Simulation summary

gaseous SFBr, name: bromofluorosulfur / binary-encounter-Bethe (BEB) theory on G0W0 levels//ωB97X-D3(BJ) (remark: not checked against measurements) / electron-impact ionization rate coefficient (Maxwellian electrons, kT = 2 eV) 2.3e-16 m³/s / electron-impact ionization rate coefficient (Maxwellian electrons, kT = 3 eV) 1.9e-15 m³/s / electron-impact ionization rate coefficient (Maxwellian electrons, kT = 5 eV) 1.2e-14 m³/s / electron-impact ionization rate coefficient (Maxwellian electrons, kT = 10 eV) 6e-14 m³/s
Ga dangling bond with two Sb and one O back-bond near the Al2O3/Ga-terminated GaSb(001) interface, 0.2 Å into the GaSb from interface 1, the upper cation-terminated (001) face of GaSb against Al2O3, total charge 0, reaction: Ga• + H2O → Ga-OH + H / HISS (remark: one path at one site in one model; the released atom ends up bonded, not free; the reactants have a lower arrangement; the products have a lower arrangement; not checked against measurements) / reaction energy (final less initial state) -0.53 eV
thermal ALD of Mo on Mo(111) from Mo((CH3)3CN)2(N(CH3)2)2, then O2, doses: 10 Pa for 2 s then 100 Pa for 10 s, with 5 s purges / a mean-field microkinetic model on optB88-vdW//rev-vdW-DF2 (worse than guessing on published processes) (remark: this model missed its lab check; the growth of metal is probably false, as such processes give oxides; the model has no sink for the precursor's carbon, so any that stays limits growth; saturation is unsure, as dense layers rebuild the surface; no growth of Mo, with solid MoO2 favoured; that may be false, as this functional puts deposition too far uphill) / net Mo growth per cycle (400 °C) 0.00 atoms/nm²
gaseous GaCl2(OPh), name: dichloro(phenoxo)gallium / G0W0@ωB97X-D3(BJ)//ωB97X-D3(BJ) (remark: not checked against measurements) / binding energy of occupied level 8 (counted from the highest, with levels of like energy grouped) 12.9 eV / binding energy of occupied level 9 (counted from the highest, with levels of like energy grouped) 13.4 eV / binding energy of occupied level 10 (counted from the highest, with levels of like energy grouped) 14.3 eV / binding energy of occupied level 11 (counted from the highest, with levels of like energy grouped) 14.7 eV / binding energy of occupied level 12 (counted from the highest, with levels of like energy grouped) 14.9 eV / binding energy of occupied level 13 (counted from the highest, with levels of like energy grouped) 15.5 eV
Mg_2 on clean rutile TiO2(110), putative global minimum, unreacted with the surface / r2SCAN+rVV10 (remark: this method missed its lab check; depends on the slab's thickness) / binding energy per atom against isolated adatoms (positive if bound) 0.07 eV / energy to detach one atom as an isolated adatom 0.15 eV / energy per atom relative to the bulk metal -0.73 eV / binding energy per atom against free atoms (positive if bound) 2.54 eV
ligand-exchange equilibrium [MoO2(C3H2O4)(OH)(H2O)]⁻ + C3H4O4 ⇌ [MoO2(C3H2O4)(C3H3O4)(H2O)]⁻ + H2O in water, ligand, in any protonation state: malonate / LC-ωPBE-D3(BJ)/SMD//B3LYP-D4 with no outer waters (remark: not checked against measurements, and ωB97M-V/SMD's mean absolute error on binding constants is 9.3 log units) / log10 of the equilibrium constant at 25 °C -0.4
hydroxylated α-Al2O3(0001), with 15.3 bridging OH per nm², band of the O-H stretch of OH bonded to two Al (3 modes per cell) at the reacting site after the step O-H* + HfI4 → O-HfI3* + HI, 1.4 nm² cell / rev-vdW-DF2 (remark: the product may have lower forms) / mean length of the stretching bonds 0.973 Å
the reactant complex of the gas-phase abstraction Co(acac)2 + OH → Co(CH3C(O)CHC(CH2)O)(acac) + H2O, quintet; acac: acetylacetonate / ωB97M-V//ωB97X-D3(BJ) (remark: not checked against measurements) / enthalpy at 298 K relative to the separated reactants -60.7 kJ/mol